First-principles data

formula  space group  system  method  remark  result
Na2CdPb(110) slab  F-43m  film 10.6 angstroms in thickness  DFT-PBEsol  doubtful  electronic DOS in a window of about ±0.2 eV centered on the Fermi energy 0.211 states/eV per atom
Fe2Co4Ni  -  (100) thin film, thickness ≈ 10 Å, indices referred to the ordered cell, Ir substituted for the outermost Co  DFT-PBEsol  -  work function φ 5.34 eV